First-principles data

MgAc2SiN4 (Pnma) by DFT-HSE06 => calculated minimum direct band gap 1.93 eV, calculated electronic band gap Eg with SOC included 1.72 eV
ThAl4C4 (P-3m1) by DFT-HSE06 => calculated minimum direct band gap 0.99 eV, calculated electronic band gap Eg with SOC included 0.35 eV
scheelite-type BaMoO4 (I41/a) by r2SCANh => calculated minimum direct band gap 5.44 eV, density 4.93 g/cm³, energy above the convex hull of competing phases -119 meV/atom [experiment: optical gap 4.47 eV (scheelite, powder, ball-milled 30 min at 850 rpm, crystallite size 27 nm, UV-Vis absorption), density 4.975 g/cm³ (298 K)]
In2Mg2Se5 (Pm) by DFT-HSE06 => calculated minimum direct band gap 1.45 eV